Simulation summary

## ZnNb2Se4 in C2/m
r²SCAN results
density of states at the Fermi level: 0.35 per eV per atom